When SrDy2O4 [Pnma] is calculated with r2SCAN, the formation energy from the elements is -3.65 eV atom⁻¹.
When BaCu₂S₂ [I4₁/amd] is calculated with r2SCAN, the formation energy from the elements is -1.08 eV atom⁻¹.
When BaSr₈Ca₄ [I4/m] is calculated with PBEsol, the formation energy from the elements is 0.02 eV atom⁻¹.
When defect chalcopyrite mercury gallium telluride [I4̄] is calculated with r2SCAN, the formation energy from the elements is -0.37 eV atom⁻¹.
When Sc₄CoRu [I422] is calculated with r2SCAN, the formation energy from the elements is -0.29 eV atom⁻¹.
We ran r2SCAN on K₁₂Au₅Bi [Immm] and found that its formation energy from the elements is -0.29 eV atom⁻¹.
We ran HSE06 on CaBi4O9 [Cmc21] and found that its formation energy from the elements is -1.23 eV atom⁻¹.
We ran r2SCAN+U on NaGaVO4 [P2/c] and found that its formation energy from the elements is -2.22 eV atom⁻¹.
We ran r2SCAN on AuAlO2 [R-3m] and found that its formation energy from the elements is -2.08 eV atom⁻¹.
We ran HSEsol on Al₅As₃S₃ [Pmm2] and found that its formation energy from the elements is -0.85 eV atom⁻¹.
We ran PBEsol on ScPtSn [P-62c] and found that its formation energy from the elements is -1.05 eV atom⁻¹.
We ran r2SCAN on Pd2SnAs [P21/c] and found that its formation energy from the elements is -0.41 eV atom⁻¹.
When ordered CaTe₀.₈Se₀.₂ [I4̄m2] is calculated with HSEsol, the formation energy from the elements is -1.65 eV atom⁻¹.
We ran r2SCAN on HfMn₆GaSn₅ [P6̄m2] and found that its formation energy from the elements is -0.12 eV atom⁻¹.
When ThMo₂Si₂C [P4/mmm] is calculated with r2SCAN, the formation energy from the elements is -0.55 eV atom⁻¹.
We ran r2SCAN on TaMo₄ [I4/m] and found that its formation energy from the elements is -0.11 eV atom⁻¹.
We ran r2SCAN on K₂GeAs₂ [Ibam] and found that its formation energy from the elements is -0.52 eV atom⁻¹.
When Sb₃O₇F [Cmmm] is calculated with r2SCAN+rVV10, the formation energy from the elements is -1.56 eV atom⁻¹.
We ran r2SCAN+rVV10 on PaSc [P6̄m2] and found that its formation energy from the elements is 0.09 eV atom⁻¹.
When Mg₂Pt₃O₈ [R3̄m] is calculated with r2SCAN, the formation energy from the elements is -1.34 eV atom⁻¹.
When Y₄O₄S₃ [Amm2] is calculated with r2SCAN+rVV10, the formation energy from the elements is -3.22 eV atom⁻¹.
When rhombohedral Sb [R-3m] is calculated with r2SCAN+D4, the formation energy from the elements is 0.00 eV atom⁻¹. In the lab, Sb (amorphous, IV, explosive) shows a formation enthalpy of 2.54 kcal/mol (298 K, relative to crystalline Sb III).
When CaV₄O₁₀ [Pmm2] is calculated with r2SCAN+U, the formation energy from the elements is -2.56 eV atom⁻¹.
We ran r2SCAN on rhombohedral cadmium titanium oxide and found that its formation energy from the elements is -2.55 eV atom⁻¹. In the lab, it shows a formation enthalpy of -1186.6 kJ/mol (hexagonal, 298 K).